Simulation summary

With r2SCAN, we obtain for Sc2Zn5Al [#38] an RMS Fermi speed of 0.55 ×10⁶ m/s, a logarithmic average phonon frequency ω_log of 15 meV, a coupling-weighted RMS phonon energy of 20 meV, a λ⟨ω²⟩ of 160 meV², an energy below which phonons contribute 50% of the EPC constant λ of 15 meV and a high-energy cut-off of the phonon spectrum of 40 meV.

Calculations on NbPt2 [#71] with r2SCAN yield an RMS Fermi speed of 0.68 ×10⁶ m/s, a logarithmic average phonon frequency ω_log of 16 meV, a coupling-weighted RMS phonon energy of 18 meV, a λ⟨ω²⟩ of 130 meV², an energy below which phonons contribute 50% of the EPC constant λ of 16 meV and a high-energy cut-off of the phonon spectrum of 33 meV.

With r2SCAN, we obtain for HoPdSn [#62] an RMS Fermi speed of 0.55 ×10⁶ m/s, a logarithmic average phonon frequency ω_log of 9.3 meV, a coupling-weighted RMS phonon energy of 11 meV, a λ⟨ω²⟩ of 54 meV², an energy below which phonons contribute 50% of the EPC constant λ of 9.3 meV and a high-energy cut-off of the phonon spectrum of 25 meV.

Calculations on A15 W3Si [Pm-3n] with PBEsol + spin-orbit coupling yield an RMS Fermi speed of 0.67 ×10⁶ m/s, a logarithmic average phonon frequency ω_log of 18 meV, a coupling-weighted RMS phonon energy of 20 meV, a λ⟨ω²⟩ of 190 meV², an energy below which phonons contribute 50% of the EPC constant λ of 16 meV and a high-energy cut-off of the phonon spectrum of 41 meV.

With PBEsol + spin-orbit coupling, we obtain for ordered TiSb0.5P0.5 [#194] an RMS Fermi speed of 0.32 ×10⁶ m/s, a spin-summed density of states at the Fermi energy of 0.30 per eV per atom, an EPC constant λ of 0.13, a λ_tr of 0.15, a phonon energy at which the cumulative transport electron-phonon coupling reaches half its total of 29 meV and a ħω_ph at 50% of cumulative ρ(77 K) of 21 meV.

With PBEsol + spin-orbit coupling, we obtain for ZrTa2Al4 [#139] an RMS Fermi speed of 0.32 ×10⁶ m/s, a spin-summed density of states at the Fermi energy of 0.20 per eV per atom, an EPC constant λ of 0.14, a λ_tr of 0.14, a phonon energy at which the cumulative transport electron-phonon coupling reaches half its total of 15 meV and a ħω_ph at 50% of cumulative ρ(77 K) of 14 meV.

With PBEsol + spin-orbit coupling, we obtain for NbTe3 [Cmcm] an RMS Fermi speed of 0.42 ×10⁶ m/s, a logarithmic average phonon frequency ω_log of 12 meV, a coupling-weighted RMS phonon energy of 16 meV, a λ⟨ω²⟩ of 110 meV², an energy below which phonons contribute 50% of the EPC constant λ of 12 meV and a high-energy cut-off of the phonon spectrum of 29 meV.

With PBEsol + spin-orbit coupling, we obtain for rock-salt LaSb an RMS Fermi speed of 0.47 ×10⁶ m/s, a spin-summed density of states at the Fermi energy of 0.15 per eV per atom, an EPC constant λ of 0.09, a λ_tr of 0.10, a phonon energy at which the cumulative transport electron-phonon coupling reaches half its total of 16 meV and a ħω_ph at 50% of cumulative ρ(77 K) of 16 meV.

Calculations on La2Au3GaAl4 [#115] with PBEsol + spin-orbit coupling yield an RMS Fermi speed of 0.61 ×10⁶ m/s, a logarithmic average phonon frequency ω_log of 11 meV, a coupling-weighted RMS phonon energy of 18 meV, a λ⟨ω²⟩ of 120 meV², an energy below which phonons contribute 50% of the EPC constant λ of 11 meV and a high-energy cut-off of the phonon spectrum of 40 meV.

Calculations on Sr2Ir [#225] with PBEsol + spin-orbit coupling yield an RMS Fermi speed of 0.35 ×10⁶ m/s, a logarithmic average phonon frequency ω_log of 7.8 meV, a coupling-weighted RMS phonon energy of 9.6 meV, a λ⟨ω²⟩ of 36 meV², an energy below which phonons contribute 50% of the EPC constant λ of 7.4 meV and a high-energy cut-off of the phonon spectrum of 20 meV.

Calculations on Zr4GaC2 [#63] with r2SCAN yield an RMS Fermi speed of 0.40 ×10⁶ m/s, a logarithmic average phonon frequency ω_log of 25 meV, a coupling-weighted RMS phonon energy of 35 meV, a λ⟨ω²⟩ of 450 meV², an energy below which phonons contribute 50% of the EPC constant λ of 23 meV and a high-energy cut-off of the phonon spectrum of 69 meV.

With r2SCAN, we obtain for La2NiSb4 [#115] an RMS Fermi speed of 0.52 ×10⁶ m/s, a logarithmic average phonon frequency ω_log of 11 meV, a coupling-weighted RMS phonon energy of 13 meV, a λ⟨ω²⟩ of 68 meV², an energy below which phonons contribute 50% of the EPC constant λ of 12 meV and a high-energy cut-off of the phonon spectrum of 29 meV.

With PBEsol + spin-orbit coupling, we obtain for Hf6CoBi2 [#189] an RMS Fermi speed of 0.37 ×10⁶ m/s, a logarithmic average phonon frequency ω_log of 10 meV, a coupling-weighted RMS phonon energy of 14 meV, a λ⟨ω²⟩ of 83 meV², an energy below which phonons contribute 50% of the EPC constant λ of 9.2 meV and a high-energy cut-off of the phonon spectrum of 27 meV.

Calculations on Li2AgPb [#216] with r2SCAN yield an RMS Fermi speed of 1.06 ×10⁶ m/s, a logarithmic average phonon frequency ω_log of 9.0 meV, a coupling-weighted RMS phonon energy of 17 meV, a λ⟨ω²⟩ of 140 meV², an energy below which phonons contribute 50% of the EPC constant λ of 7.5 meV and a high-energy cut-off of the phonon spectrum of 40 meV.

With PBEsol + spin-orbit coupling, we obtain for Ta3B4 [#71] an RMS Fermi speed of 0.70 ×10⁶ m/s, a logarithmic average phonon frequency ω_log of 30 meV, a coupling-weighted RMS phonon energy of 46 meV, a λ⟨ω²⟩ of 740 meV², an energy below which phonons contribute 50% of the EPC constant λ of 22 meV and a high-energy cut-off of the phonon spectrum of 98 meV.

With PBEsol + spin-orbit coupling, we obtain for Y2HfN3 [Immm] an RMS Fermi speed of 0.89 ×10⁶ m/s, a logarithmic average phonon frequency ω_log of 34 meV, a coupling-weighted RMS phonon energy of 44 meV, a λ⟨ω²⟩ of 710 meV², an energy below which phonons contribute 50% of the EPC constant λ of 45 meV and a high-energy cut-off of the phonon spectrum of 71 meV.